| crystal | space group | functional | lightness (L*) | CIELAB a* | CIELAB yellow-blue coordinate b* | CIELAB chroma C* |
|---|---|---|---|---|---|---|
| Sc4GeTe3 | I4/mmm | DFT-r2SCAN | 66 | 1 | -1 | 1 |
| Y3RhIr2In3 | #189 | DFT-r2SCAN | 74 | 0.00 | -6 | 6 |
| Ba4AgP | #123 | DFT-r2SCAN | 56 | -1 | -18 | 18 |
| ordered Zr3In0.5Ga0.5 | #123 | DFT-r2SCAN | 80 | -1 | 1 | 2 |
| Ba3Pd2Sn7 | #65 | DFT-r2SCAN | 78 | 3 | 4 | 5 |
| TmZnSn2 | #129 | DFT-r2SCAN | 80 | -1 | -3 | 3 |
| IrBi4 | #166 | r²SCAN+rVV10 | 76 | 0.00 | 1 | 1 |
| HfCuAl | #74 | DFT-r2SCAN | 78 | 0.00 | 12 | 12 |